Simulation summary

alpha-quartz SiO$_{2}$, complex of an O monovacancy and a B-for-Si substitution, charge +1, C1 symmetry, local vibrational mode: the highest of 4, mainly a stretch of O-B
functional: HSE06 at r2SCAN's lattice
remark: its lab check passed, but had no case like this
harmonic vibrational wavenumber: 1408 cm⁻¹

H/Si(100)-(2×1) at 1 ML coverage (one H on each dimerized Si), band of the rock of CH2 bonded to C and Si (mixed with the rock of CH2 bonded to two C; one mode per cell) at the reacting site after the step Si-H* + Si(nPr)Cl3 → Si-Si(nPr)Cl2* + HCl, 1.2 nm² cell
functional: rev-vdW-DF2
remark: the product may have lower forms
ω$_{harm}$: 671 cm⁻¹